First-principles data

Sc2TaFe [Imm2]; r2SCAN+rVV10; density of states within about 0.2 eV of the Fermi level: 0.554 states/eV per atom; mean Fermi velocity: 3.558 10⁵ m/s
ZnAuY2 [Fm-3m, no. 225]; SCAN+rVV10; volume: 22.3 Å³/atom
C4HAs5 [P21/c]; rVV10; bulk modulus: 31 GPa
PtV3N [Pm-3m, no. 221]; DFT (LDA); density of states within about 0.2 eV of the Fermi level: 0.897 states/eV per atom